r²SCAN run on RaBe2Si2O7 [Pmn21] finished: electric field gradient (EFG) V_zz at silicon nuclei = 2.48 ×10²¹ V/m², Si quadrupolar asymmetry parameter η_Q = 0.48
r²SCAN run on rubidium ruthenium hydride Rb4RuH6 [R-3c] finished: electric field gradient (EFG) V_zz at ruthenium nuclei = -0.26 ×10²¹ V/m², Ru quadrupolar asymmetry parameter η_Q = 0.00, Ru quadrupolar coupling magnitude = 2.92 MHz, highest Ru NQR frequency = 0.876 MHz, electric field gradient (EFG) V_zz at hydrogen nuclei = 0.77 ×10²¹ V/m², H quadrupolar asymmetry parameter η_Q = 0.06
r²SCAN run on Hf-Rh-Au compound HfRhAu2 [Pmmn] finished: electric field gradient (EFG) V_zz at hafnium nuclei = 9.64 ×10²¹ V/m², Hf quadrupolar asymmetry parameter η_Q = 0.75, Hf quadrupolar coupling magnitude = 786 MHz, highest Hf NQR frequency = 158 MHz, electric field gradient (EFG) V_zz at rhodium nuclei = 14.0 ×10²¹ V/m², Rh quadrupolar asymmetry parameter η_Q = 0.38
r²SCAN run on barium platinum germanide BaPtGe [Pnma] finished: electric field gradient (EFG) V_zz at barium nuclei = -8.43 ×10²¹ V/m², Ba quadrupolar asymmetry parameter η_Q = 0.66, Ba quadrupolar coupling magnitude = 48.1 MHz, highest Ba NQR frequency = 25.8 MHz, electric field gradient (EFG) V_zz at germanium nuclei = 10.3 ×10²¹ V/m², Ge quadrupolar asymmetry parameter η_Q = 0.85
r²SCAN run on lithium gold nitride Li7AuN2 [Cmmm] finished: electric field gradient (EFG) V_zz at nitrogen nuclei = -1.21 ×10²¹ V/m², N quadrupolar asymmetry parameter η_Q = 0.52, N quadrupolar coupling magnitude = 0.598 MHz, highest N NQR frequency = 0.526 MHz
r²SCAN run on La5Ge5Si2 [C2/m] finished: electric field gradient (EFG) V_zz at silicon nuclei = -3.74 ×10²¹ V/m², Si quadrupolar asymmetry parameter η_Q = 0.36
r2SCAN+U run on cerium cadmium manganese oxide CeCd2MnO6 [P2_1/c] finished: electric field gradient (EFG) V_zz at cadmium nuclei = -7.23 ×10²¹ V/m², Cd quadrupolar asymmetry parameter η_Q = 0.19, electric field gradient (EFG) V_zz at manganese nuclei = 1.11 ×10²¹ V/m², Mn quadrupolar asymmetry parameter η_Q = 0.86, Mn quadrupolar coupling magnitude = 8.88 MHz, highest Mn NQR frequency = 2.40 MHz
r²SCAN run on La-Cu-In compound La5CuIn4 [P4/mmm] finished: electric field gradient (EFG) V_zz at copper nuclei = 0.88 ×10²¹ V/m², Cu quadrupolar asymmetry parameter η_Q = 0.00, Cu quadrupolar coupling magnitude = 4.70 MHz, highest Cu NQR frequency = 2.35 MHz
r²SCAN run on hafnium tantalum nitride Hf2TaN4 [Fd-3m] finished: electric field gradient (EFG) V_zz at hafnium nuclei = -1.31 ×10²¹ V/m², Hf quadrupolar asymmetry parameter η_Q = 0.00, Hf quadrupolar coupling magnitude = 107 MHz, highest Hf NQR frequency = 22.9 MHz, electric field gradient (EFG) V_zz at tantalum nuclei = 0.00 ×10²¹ V/m², electric field gradient (EFG) V_zz at nitrogen nuclei = 0.52 ×10²¹ V/m²
r²SCAN run on ZnRh3O6 [Cmmm] finished: electric field gradient (EFG) V_zz at zinc nuclei = 12.0 ×10²¹ V/m², Zn quadrupolar asymmetry parameter η_Q = 0.05, Zn quadrupolar coupling magnitude = 35.4 MHz, highest Zn NQR frequency = 10.6 MHz
r²SCAN run on barium palladium thorium oxide Ba4Pd3ThO12 [R-3m] finished: electric field gradient (EFG) V_zz at thorium nuclei = -12.2 ×10²¹ V/m², Th quadrupolar asymmetry parameter η_Q = 0.00, Th quadrupolar coupling magnitude = 915 MHz, highest Th NQR frequency = 274 MHz
r²SCAN run on rubidium magnesium rhodium fluoride RbMgRhF6 [Imma] finished: electric field gradient (EFG) V_zz at rubidium nuclei = 0.50 ×10²¹ V/m², Rb quadrupolar asymmetry parameter η_Q = 0.86, Rb quadrupolar coupling magnitude = 1.61 MHz, highest Rb NQR frequency = 0.899 MHz, electric field gradient (EFG) V_zz at magnesium nuclei = -1.65 ×10²¹ V/m², Mg quadrupolar asymmetry parameter η_Q = 0.04
r²SCAN run on Ag6SiO4(SeO4) [I41/amd] finished: electric field gradient (EFG) V_zz at silicon nuclei = -0.06 ×10²¹ V/m², Si quadrupolar asymmetry parameter η_Q = 0.00, electric field gradient (EFG) V_zz at selenium nuclei = 0.93 ×10²¹ V/m², Se quadrupolar asymmetry parameter η_Q = 0.00
r2SCAN+rVV10 run on CsKGeTeS2 [C2/m] finished: electric field gradient (EFG) V_zz at tellurium nuclei = 66.7 ×10²¹ V/m², Te quadrupolar asymmetry parameter η_Q = 0.08
r²SCAN run on Sr-Ni-Al compound SrNi4Al8 [I4/mmm] finished: electric field gradient (EFG) V_zz at strontium nuclei = 2.39 ×10²¹ V/m², Sr quadrupolar asymmetry parameter η_Q = 0.00, Sr quadrupolar coupling magnitude = 17.7 MHz, highest Sr NQR frequency = 2.94 MHz, electric field gradient (EFG) V_zz at nickel nuclei = -2.49 ×10²¹ V/m², Ni quadrupolar asymmetry parameter η_Q = 0.60
r2SCAN+U run on Mn(SO4)F [C2/c] finished: electric field gradient (EFG) V_zz at manganese nuclei = -5.98 ×10²¹ V/m², Mn quadrupolar asymmetry parameter η_Q = 0.70, Mn quadrupolar coupling magnitude = 47.7 MHz, highest Mn NQR frequency = 13.3 MHz, electric field gradient (EFG) V_zz at sulfur nuclei = -1.73 ×10²¹ V/m², S quadrupolar asymmetry parameter η_Q = 0.22